Simulation summary

Q: What does r2SCAN+rVV10 give for monoclinic Ag$_{3}$PtI$_{2}$Br$_{6}$ [C2/m]?
A: The formation enthalpy is -0.32 eV/atom.